r2SCAN gives Al₂GaInAs₂Sb₂ (space group Pm, No. 6) ((001) plane strained biaxially by -1.2%) a lattice parameter along the a axis of 7.288 Å, a length of lattice vector b of 4.207 Å, a unit-cell parameter c of 7.438 Å, a calculated density of 4.863 g/cm3, a mean nearest-neighbour (NN) spacing of 2.546 Å and a shortest Al–neighbor distance in the first coordination shell of 2.495 Å.